Calculated properties

Q: What does r²SCAN give for cleavage through a sheet of interstitial Li in the (111) plane of C [Fd-3m] (4.56 Li per nm² or 1 per 4 primitive cells of the plane, neutral cell, cut between atomic planes 1.54 Å apart)?
A: The unrelaxed E_sep (opening δ = 2.2 Å) is 6.008 J/m2 and the energy per unit area to pull the two halves far apart without relaxation is 6.267 J/m2.

Task: estimate the PBEsol on HSE06 geometries result for Os incorporated on the Si sublattice (Os_Si) in α-quartz silica [P3221] (charge -1, spin 3/2, about C2 symmetry, nucleus: Os with 4 O at 1.93 to 1.94 Å, part of the defect and with the most spin) (remark: transition-metal guests' couplings missed their lab check; the orbital term is left out, and may be large; the isotropic part lacks core polarization).
Answer: dipolar hyperfine coupling constant T of ¹⁸⁹Os (A_∥ = A_iso + 2T) -11.1 MHz

Task: estimate the binary-encounter-Bethe (BEB) theory on G0W0 levels//ωB97X-D3(BJ) result for gaseous Rh(dmae) (name: (2-dimethylaminoethoxo)rhodium) (remark: not checked against measurements; a ground state's spin is unsure; spin-contaminated).
Answer: σ_ion (total, electron impact, 8 eV) 0.729 Å², σ_ion (total, electron impact, 10 eV) 2.23 Å², σ_ion (total, electron impact, 12 eV) 3.95 Å², σ_ion (total, electron impact, 15 eV) 6.72 Å², σ_ion (total, electron impact, 20 eV) 11.8 Å² and σ_ion (total, electron impact, 30 eV) 18.8 Å²

Q: What does r²SCAN give for an O atom (bonded to 2 In and 1 Ga; 2.72 Å from the defect) at an O vacancy (charge +2; the missing O was bonded to 1 In and 2 Ga; nearest metals Ga at 1.8 Å, In at 1.9 Å, Ga at 2.9 Å, Ga at 3.2 Å and In at 3.7 Å) in a-InGaO (In:Ga = 1:1) (remark: such values missed their lab check; a learned potential made the glass)?
A: The ¹⁷O QCC (C_Q) is 5.47 MHz and the EFG asymmetry parameter η is 0.56.